Relaxed structures from a DFT study of randomly placed Al vacancies in Cu2Al3 (P-3m1); 6.0 per 100 lattice sites, or 10% of the Al sites

They can include metastable forms, forms that only their symmetry keeps from distorting, and reference structures, such as a clean host or a free molecule. Many lattices were held, and may come from another functional. Learned potentials proposed many of the starting structures, and made any amorphous part.

A periodic cell (108 Al and 80 Cu atoms), relaxed in PBEsol with the lattice free:
188
Lattice="-6.1139 10.6019 4.9334 12.1982 7.0488 0.0048 -2.036 3.5194 -14.7664" pbc="T T T"
Cu 0.028 4.664 -14.048
Cu 6.084 8.243 -14.023
Al -2.094 5.824 -13.019
Al 0.036 9.423 -12.982
Al 8.1 9.448 -13.011
Al 4.074 9.464 -12.975
Al 2.319 5.717 -12.919
Al 7.9 11.856 -11.705
Al 6.076 15.109 -11.654
Al 0.054 4.737 -11.609
Al -2.042 8.242 -11.596
Al 2.103 8.187 -11.562
Al 6.006 8.165 -11.583
Al -0.03 11.775 -11.552
Al 4.203 11.845 -11.635
Cu -2.038 5.861 -10.599
Cu 8.126 9.426 -10.588
Cu -3.983 9.452 -10.561
Cu -6.11 12.96 -10.588
Cu 4.077 16.474 -10.58
Cu 2.063 5.935 -10.515
Cu -0.096 9.443 -10.546
Cu 4.041 9.378 -10.491
Cu -1.977 12.887 -10.512
Cu 1.971 12.942 -10.544
Cu 6.088 12.93 -10.479
Cu -0.012 16.38 -10.534
Al -4.068 7.08 -9.871
Al -6.061 10.576 -9.919
Al 4.01 14.117 -9.885
Al -2.029 3.519 -9.841
Al 0.003 7.074 -9.837
Al 6.029 10.526 -9.763
Al 2.018 10.555 -9.794
Al -4.009 14.078 -9.819
Al -2.021 17.602 -9.834
Al 1.978 17.578 -9.728
Cu 6.032 8.167 -9.152
Cu -1.98 15.243 -9.24
Cu 0.003 4.681 -9.112
Cu 2.098 8.175 -9.141
Cu -2.023 8.287 -9.131
Cu -3.997 11.717 -9.136
Cu 8.11 11.736 -9.132
Cu -0.062 11.77 -9.13
Cu 4.027 11.773 -9.147
Cu 1.902 15.216 -9.116
Cu 6.07 15.28 -9.1
Cu 4.054 18.801 -9.107
Al -2.045 5.892 -8.112
Al 2.109 5.909 -8.094
Al -4.039 9.422 -8.113
Al 0.031 9.429 -8.093
Al 8.065 9.366 -8.089
Al -6.091 12.925 -8.107
Al 1.962 12.911 -8.097
Al -1.94 13.124 -8.058
Al 4.029 16.431 -8.093
Al 6.029 12.897 -8.049
Al -0.214 16.315 -8.013
Al 4.076 4.616 -6.691
Al 0.021 4.702 -6.683
Al 10.192 8.24 -6.691
Al -2.003 8.266 -6.674
Al 2.158 8.347 -6.721
Al 5.897 8.324 -6.733
Al 3.973 11.526 -6.749
Al -0.048 11.732 -6.67
Al 8.121 11.743 -6.665
Al -3.982 11.789 -6.721
Al 1.942 15.306 -6.672
Al 6.115 15.299 -6.661
Al 4.05 18.848 -6.666
Cu -2.037 5.881 -5.661
Cu 6.088 5.863 -5.656
Cu -6.087 12.967 -5.659
Cu -0.032 2.381 -5.611
Cu 2.039 5.858 -5.645
Cu -4.042 9.416 -5.648
Cu -0.002 9.405 -5.589
Cu 8.093 9.397 -5.627
Cu -2.031 12.879 -5.603
Cu 1.995 12.942 -5.636
Cu 6.091 12.93 -5.632
Cu -0.086 16.536 -5.594
Cu 4.042 16.48 -5.647
Cu 4.04 9.4 -5.527
Al 2.062 3.438 -5.006
Al 8.152 7.022 -4.956
Al 4.04 14.091 -4.957
Al -4.003 14.171 -5.024
Al -0.084 14.189 -5.003
Al 0.013 7.097 -4.859
Al 4.087 7.064 -4.905
Al -6.092 10.603 -4.905
Al 1.983 17.65 -4.927
Al 1.963 10.567 -4.765
Al 6.075 10.574 -4.845
Al 10.138 10.589 -4.844
Al 8.088 14.11 -4.827
Al -1.967 10.555 -4.644
Cu 10.179 8.222 -4.265
Cu -4.063 11.773 -4.277
Cu 4.028 11.77 -4.269
Cu 0.01 4.698 -4.19
Cu 4.081 4.704 -4.189
Cu -2.087 8.206 -4.225
Cu 2.073 8.202 -4.215
Cu 6.142 8.229 -4.176
Cu 8.103 11.752 -4.156
Cu 0.004 11.888 -4.213
Cu 2.024 15.275 -4.177
Cu 6.073 15.285 -4.165
Cu -2.05 15.366 -4.237
Cu 4.043 18.811 -4.168
Al 2.026 5.9 -3.162
Al 6.153 5.878 -3.165
Al -0.064 16.492 -3.165
Al -0.136 2.226 -3.118
Al -2.053 5.962 -3.136
Al -4.115 9.594 -3.089
Al 4.023 9.599 -3.052
Al 2.114 12.835 -3.072
Al 5.875 12.843 -3.065
Al -5.906 12.871 -3.101
Al -2.2 12.894 -3.106
Al 4.059 16.456 -3.138
Al 8.343 9.27 -3.016
Al -0.031 4.663 -1.753
Al 1.812 8.365 -1.821
Al -1.879 8.481 -1.818
Al -0.094 11.584 -1.812
Al 4.053 4.665 -1.75
Al 6.103 8.292 -1.742
Al 8.052 11.741 -1.728
Al 2.03 15.276 -1.735
Al 6.111 15.288 -1.721
Cu 0.035 2.392 -0.701
Cu -2.064 5.883 -0.718
Cu 1.993 5.878 -0.734
Cu 6.113 5.858 -0.722
Cu 4.042 9.368 -0.675
Cu -3.951 9.468 -0.695
Cu -1.984 12.865 -0.691
Cu 2.142 13.045 -0.666
Cu 6.044 13.018 -0.664
Cu 4.069 16.392 -0.683
Cu -0.031 9.469 -0.601
Cu 8.054 9.457 -0.563
Al 2.045 10.668 -0.194
Al 8.166 7.113 -0.059
Al -6.053 10.585 -0.093
Al 4.044 7.031 -0.048
Al -4.088 7.137 -0.012
Al -0.03 7.104 -0.037
Al 10.123 10.532 0.008
Al 6.039 10.642 0.039
Al 0.032 14.074 0.017
Al 2.063 3.52 0.134
Cu 10.201 8.205 0.606
Cu -0.001 4.718 0.732
Cu 2.049 8.242 0.72
Cu 6.067 8.229 0.71
Cu -2.042 8.311 0.694
Cu -4.05 11.741 0.656
Cu -0.099 11.709 0.697
Cu 4.031 11.803 0.667
Cu 8.129 11.827 0.712
Cu 2.119 15.265 0.74
Cu 5.957 15.259 0.731
Cu 4.106 4.685 0.765
Al -4.042 9.448 1.726
Al -2.064 12.871 1.733
Al 2.053 12.932 1.743
Al 6.013 12.935 1.747
Al -2.06 5.894 1.76
Al 0.011 9.415 1.791
Al 4.055 9.419 1.777
Al 4.066 16.666 1.821
Al 0.028 11.735 3.139
Al -4.099 11.806 3.14
Al 6.066 15.294 3.15
Al -1.972 8.249 3.179
Al 4.012 11.748 3.178
Al 2.078 15.278 3.186
Cu -2.067 12.945 4.209
Cu 4.05 16.406 4.246
Al 6.057 17.662 4.762

A periodic cell (108 Al and 80 Cu atoms), relaxed in PBEsol with the lattice free:
188
Lattice="4.1129 -7.0643 9.8003 -12.2085 -7.0207 -0.0226 6.1398 -10.6241 -9.8083" pbc="T T T"
Cu 2.11 -13.017 -9.268
Cu -4.093 -16.431 -9.205
Al -0.034 -14.121 -9.153
Al -5.995 -15.315 -8.114
Al 4.038 -11.891 -8.092
Al -1.749 -13.134 -6.863
Al -3.81 -16.374 -6.817
Al 1.845 -12.924 -6.799
Al -0.004 -16.316 -6.74
Al 6.118 -13.005 -6.705
Al 4.126 -9.492 -6.681
Cu -4.086 -18.756 -5.659
Cu -6.062 -15.321 -5.679
Cu 4.072 -11.95 -5.657
Cu 2.056 -8.298 -5.663
Cu -1.969 -15.28 -5.595
Cu 2.163 -15.174 -5.583
Cu -0.027 -11.817 -5.612
Cu -4.211 -11.687 -5.606
Al -1.969 -17.695 -5.182
Al -4.024 -14.075 -5.06
Al 2.066 -10.681 -4.994
Al -2.068 -10.648 -5.046
Al 0.098 -14.159 -4.853
Al -8.104 -14.071 -4.935
Al 6.082 -10.659 -4.932
Al 0.022 -7.072 -4.907
Cu 4.159 -16.439 -4.487
Cu -1.955 -19.994 -4.293
Cu -4.052 -16.477 -4.242
Cu 0.068 -16.533 -4.209
Cu -1.987 -12.977 -4.214
Cu 2.169 -13.026 -4.234
Cu 6.089 -13.039 -4.221
Cu -6.079 -12.86 -4.208
Cu -4.122 -9.455 -4.192
Cu 0.016 -9.436 -4.233
Cu 4.07 -9.413 -4.18
Cu 2.035 -5.864 -4.16
Al -3.969 -18.861 -3.23
Al -1.966 -15.37 -3.184
Al -6.06 -15.239 -3.211
Al -4.045 -11.765 -3.186
Al 0.066 -11.792 -3.19
Al 4.117 -11.835 -3.205
Al -8.087 -11.688 -3.167
Al -2.05 -8.285 -3.198
Al 2.046 -8.216 -3.174
Al 0.13 -18.875 -3.145
Al 5.908 -15.452 -3.13
Al 2.429 -15.435 -3.138
Al -6.085 -8.149 -3.137
Al -0.011 -4.473 -3.058
Al 2.247 -20.333 -1.837
Al -1.931 -20.025 -1.795
Al -4.055 -16.493 -1.794
Al 0.129 -16.503 -1.787
Al 8.186 -16.505 -1.791
Al 2.067 -13.022 -1.798
Al 6.174 -13.023 -1.794
Al -6.131 -12.885 -1.762
Al -2.019 -12.949 -1.771
Al 0.004 -9.426 -1.767
Al 4.089 -9.442 -1.76
Al -8.163 -9.335 -1.767
Al -2.063 -5.916 -1.788
Al -4.125 -9.412 -1.74
Al 2.057 -5.814 -1.737
Cu -1.862 -22.324 -0.76
Cu -4.029 -18.832 -0.786
Cu -6.105 -15.275 -0.774
Cu -1.992 -15.333 -0.768
Cu 0.026 -11.781 -0.764
Cu 4.1 -11.8 -0.76
Cu 0.067 -18.924 -0.72
Cu 2.057 -15.322 -0.731
Cu 6.233 -15.323 -0.72
Cu -8.133 -11.705 -0.662
Cu -4.067 -11.746 -0.725
Cu -2.034 -8.28 -0.747
Cu -10.09 -8.178 -0.702
Cu -6.11 -8.187 -0.697
Cu 2.066 -8.236 -0.74
Cu 0.014 -4.726 -0.659
Cu 4.097 -19.036 -0.567
Cu -4.145 -4.71 -0.632
Al -2.045 -3.439 -0.52
Al 6.045 -17.748 -0.309
Al 2.156 -17.731 -0.18
Al 4.14 -14.202 -0.2
Al -4.014 -14.132 -0.064
Al -3.935 -21.197 -0.003
Al -1.943 -17.703 -0.027
Al 0.048 -14.139 0.005
Al 2.071 -10.601 -0.011
Al 6.146 -10.625 -0.012
Al -4.048 -7.069 0.03
Al -0.014 -7.082 0.009
Al -8.119 -14.017 0.147
Al -2.014 -10.593 0.059
Al -6.155 -10.576 0.25
Al -8.138 -6.949 0.237
Al 2.028 -3.541 0.168
Cu 1.929 -20.061 0.576
Cu 4.125 -16.501 0.556
Cu -2.011 -5.84 0.614
Cu -0.049 -2.359 0.6
Cu -1.873 -20.057 0.675
Cu 8.196 -16.556 0.702
Cu -4.002 -16.481 0.708
Cu 0.081 -16.499 0.707
Cu -6.003 -12.955 0.674
Cu -1.983 -12.955 0.743
Cu 2.113 -12.965 0.716
Cu 6.175 -12.996 0.721
Cu -4.039 -9.413 0.737
Cu 0.026 -9.42 0.742
Cu 4.114 -9.414 0.735
Cu -8.156 -9.343 0.657
Cu -6.014 -5.908 0.678
Cu 1.991 -5.913 0.699
Al -3.979 -18.823 1.711
Al 2.16 -15.382 1.708
Al 6.114 -15.405 1.703
Al -6.021 -15.25 1.735
Al -1.972 -15.299 1.741
Al 4.143 -11.801 1.733
Al 0.161 -18.905 1.76
Al -4.047 -11.78 1.794
Al 0.051 -11.782 1.752
Al -6.247 -8.256 1.846
Al -10.122 -8.245 1.757
Al 2.032 -8.198 1.77
Al -0.192 -4.793 1.835
Al -3.779 -4.746 1.838
Al -2.024 -7.97 1.854
Al 4.144 -16.777 2.987
Al -1.974 -19.991 3.118
Al 0.014 -16.507 3.141
Al -6.291 -12.798 3.069
Al 2.184 -5.72 3.083
Al -4.012 -16.451 3.168
Al 2.086 -12.981 3.151
Al 6.181 -12.989 3.159
Al -2.03 -12.933 3.198
Al -4.015 -9.403 3.159
Al -0.042 -9.431 3.173
Al 4.1 -9.403 3.152
Cu 2.118 -15.326 4.129
Cu -3.968 -18.775 4.164
Cu -1.992 -15.357 4.186
Cu -6.053 -15.215 4.162
Cu 0.026 -11.779 4.207
Cu 4.126 -11.77 4.187
Cu -8.124 -11.674 4.208
Cu -5.998 -8.155 4.224
Cu 2.057 -8.201 4.198
Cu 0.017 -4.616 4.234
Cu -4.007 -11.752 4.263
Cu -1.999 -8.316 4.271
Al -3.958 -6.921 4.643
Al 0.003 -6.987 4.716
Al -10.144 -10.5 4.792
Al -6.051 -10.547 4.83
Al 0.056 -14.157 4.901
Al 4.082 -7.024 4.938
Al -6.028 -17.573 4.953
Al 2.049 -10.563 4.966
Al -4.015 -14.074 5.083
Al -2.08 -10.562 5.38
Cu -3.931 -16.467 5.601
Cu -6.051 -12.917 5.574
Cu -1.912 -12.931 5.618
Cu 2.086 -12.934 5.624
Cu 4.1 -9.375 5.581
Cu -4.047 -9.256 5.587
Cu 0.013 -9.317 5.615
Cu 2.034 -5.87 5.604
Al -8.052 -11.759 6.631
Al -6.236 -15.243 6.719
Al 0.061 -11.525 6.776
Al 2.059 -8.406 6.775
Al -1.893 -7.93 6.834
Al -5.751 -12.682 7.976
Al -2.235 -12.67 8.017
Cu 2.064 -8.132 9.143
Cu -4.029 -11.709 9.399
Al -8.039 -14.11 9.545

A periodic cell (108 Al and 80 Cu atoms), relaxed in PBEsol with the lattice free:
188
Lattice="4.0725 -7.0471 9.7815 10.1717 -3.5355 -9.7859 10.1935 10.6101 4.9141" pbc="T T T"
Al 10.178 -3.51 -9.762
Al 11.678 -2.223 -6.763
Al 8.388 -2.223 -6.682
Al 14.035 1.299 -6.703
Cu 12.112 -4.662 -5.574
Cu 16.279 2.371 -5.603
Cu 14.257 -1.141 -5.55
Cu 10.025 -1.085 -5.389
Al 12.159 -0.02 -4.898
Al 12.201 -7.034 -4.804
Al 14.211 3.54 -4.734
Cu 12.18 -2.378 -4.368
Cu 10.18 -5.8 -4.2
Cu 8.196 -2.313 -4.204
Cu 14.244 1.15 -4.181
Cu 10.145 1.18 -4.201
Cu 16.33 4.667 -4.184
Al 8.207 -4.635 -3.174
Al 6.155 -1.184 -3.175
Al 12.163 -4.403 -3.066
Al 12.151 2.341 -3.137
Al 16.307 2.381 -3.128
Al 18.292 5.932 -3.113
Al 10.388 -1.424 -3.026
Al 13.984 -1.351 -3.017
Al 10.29 -5.927 -1.785
Al 8.137 -2.279 -1.756
Al 4.079 -2.248 -1.761
Al 10.122 1.095 -1.773
Al 12.434 4.808 -1.842
Al 16.152 4.79 -1.781
Al 14.187 -5.924 -1.731
Al 16.301 -2.309 -1.667
Al 6.133 1.134 -1.749
Al 14.305 1.154 -1.744
Al 18.335 1.175 -1.745
Al 20.363 4.787 -1.737
Cu 16.298 -4.786 -0.651
Cu 8.142 -4.695 -0.739
Cu 6.123 -1.16 -0.657
Cu 2.089 -1.107 -0.674
Cu 8.149 2.32 -0.738
Cu 16.305 2.303 -0.68
Cu 12.218 2.38 -0.735
Cu 20.384 2.381 -0.695
Cu 18.411 5.95 -0.691
Cu 14.271 -8.207 -0.62
Cu 12.261 -4.767 -0.642
Cu 10.12 -1.11 -0.625
Cu 14.385 -1.065 -0.649
Cu 18.315 -1.134 -0.643
Cu 14.276 5.889 -0.621
Al 10.269 -3.511 -0.307
Al 12.26 -0.036 -0.184
Al 16.372 7.129 -0.1
Al 14.368 -3.421 -0.016
Al 10.193 3.539 -0.017
Al 14.296 3.489 0.038
Al 18.323 3.574 -0.017
Al 20.387 0.013 0.145
Al 6.116 -3.461 0.153
Al 4.159 -0.021 0.218
Al 12.303 -7.062 0.39
Al 18.105 -3.446 0.383
Cu 12.246 -2.367 0.45
Al 8.105 -0.068 0.37
Al 16.167 -6.993 0.606
Cu 18.301 1.194 0.621
Cu 10.165 -5.866 0.673
Cu 14.222 -5.707 0.667
Cu 3.995 -2.407 0.694
Cu 8.261 -2.439 0.683
Cu 16.277 -1.85 0.739
Cu 14.367 1.105 0.722
Cu 2.097 1.18 0.694
Cu 10.212 1.168 0.717
Cu 6.135 1.27 0.7
Cu 12.219 4.708 0.71
Cu 16.299 4.743 0.724
Cu 8.177 4.754 0.732
Cu 14.272 8.246 0.718
Al 8.184 -4.709 1.745
Al 12.272 2.29 1.727
Al 8.149 2.393 1.746
Al 10.481 -1.421 1.835
Al 14.009 -1.309 1.824
Al 2.032 -1.147 1.776
Al 16.48 2.228 1.813
Al 4.075 2.346 1.821
Al 20.155 2.28 1.827
Al 14.261 5.923 1.789
Al 10.202 6.199 1.833
Al 12.318 -4.401 1.866
Al 18.258 -0.816 1.936
Al 14.38 -6.123 3.003
Al 16.36 -2.503 3.045
Al 10.205 -5.937 3.09
Al 4.18 -2.271 3.106
Al 7.985 -2.209 3.054
Al 20.302 -2.248 3.142
Al 6.112 0.985 3.096
Al 10.167 1.105 3.13
Al 14.334 1.118 3.137
Al 8.178 4.722 3.148
Al 12.177 4.677 3.136
Al 16.317 4.712 3.144
Al 22.386 1.222 3.161
Cu 10.262 -8.163 4.178
Cu 12.245 -5.182 4.184
Cu 8.181 -4.671 4.166
Cu 16.229 -4.697 4.215
Cu 10.124 -1.186 4.203
Cu 14.297 -1.182 4.217
Cu 22.359 -1.099 4.22
Cu 8.146 2.344 4.166
Cu 12.235 2.328 4.162
Cu 16.251 2.387 4.218
Cu 20.468 2.421 4.226
Cu 10.184 5.819 4.207
Cu 14.263 5.922 4.194
Cu 6.081 -1.185 4.262
Cu 18.324 -1.226 4.346
Al 14.058 -3.58 4.398
Al 10.355 -3.562 4.586
Al 12.223 -0.06 4.721
Al 18.352 3.517 4.685
Al 8.208 7.122 4.696
Al 12.152 7.127 4.652
Al 4.016 0.02 4.774
Al 8.135 -7.068 4.89
Al 6.1 -3.556 4.874
Al 8.107 -0.01 4.941
Al 16.359 -0.015 4.888
Al 20.272 0.026 4.904
Al 6.103 3.535 4.856
Al 14.25 3.56 4.926
Al 10.192 3.503 4.95
Cu 16.159 -2.408 5.536
Cu 18.313 1.247 5.506
Cu 6.041 -5.932 5.615
Cu 10.205 -5.9 5.583
Cu 8.195 -2.4 5.584
Cu 4.067 -2.325 5.627
Cu 12.243 -2.323 5.583
Cu 6.066 1.199 5.649
Cu 10.181 1.161 5.637
Cu 14.25 1.184 5.617
Cu 22.358 1.169 5.601
Cu 8.154 4.737 5.623
Cu 12.217 4.75 5.631
Cu 16.316 4.748 5.639
Cu 10.187 8.274 5.552
Al 8.175 -4.715 6.629
Al 12.224 -4.692 6.566
Al 10.201 -1.2 6.645
Al 14.28 -1.172 6.648
Al 4.065 -4.726 6.661
Al 6.056 -1.136 6.707
Al 12.208 2.349 6.659
Al 20.332 2.293 6.671
Al 8.108 2.365 6.666
Al 16.378 2.374 6.66
Al 14.232 5.937 6.68
Al 10.199 5.975 6.657
Al 12.248 -2.353 8.027
Al 8.098 -2.332 8.036
Al 18.327 0.978 7.956
Al 14.284 1.238 8.028
Al 6.115 -5.846 8.053
Al 10.143 1.211 8.082
Al 12.233 4.72 8.082
Al 16.281 4.722 8.08
Cu 8.12 -4.68 9.089
Cu 14.267 -1.166 9.085
Cu 10.158 -1.112 9.078
Cu 12.268 2.431 9.109
Cu 16.271 2.418 9.113
Cu 14.248 5.858 9.114
Al 10.192 -3.479 9.704
Al 12.234 0.075 9.816
Al 16.291 0.051 9.782
Cu 14.268 1.286 10.402
Cu 8.172 -2.34 10.46
Cu 10.144 1.175 10.524
Cu 12.298 4.697 10.516
Al 10.153 -1.161 11.551
Al 12.446 2.328 11.609
Al 16.066 2.341 11.619
